Computed values

Task: estimate the DFT (PBE) result for In2 Se2 Te1 in Cm.
Answer: calculated energy band gap 0.39 eV

Q: What does r2SCAN meta-GGA give for Ga3 Pd2 Y1 in P6/mmm?
A: The theoretical density is 8.19 g/cm^3, the decomposition energy (negative if stable) is 7 meV/atom, the energy of cohesion is 4.26 eV/atom and the density of states at the Fermi level is 0.32 per eV per atom.

Q: What does rev-vdW-DF2 give for Br1 Mg1 S2 Sb1 in C2/m?
A: The cell volume per atom is 23.3 A^3/atom.

Task: estimate the r2SCAN meta-GGA result for F4 H3 K1 in R3.
Answer: net magnetization 0.00 μB per atom